Simulation summary

When Fm-3m Cu(110) on P-4m2 InGaP2(100) [zincblende (110)], fit 2 is calculated with r2SCAN+rVV10, the minimum distance across the interface d_min is 2.23 Å and the interfacial dipole is -0.440 eV.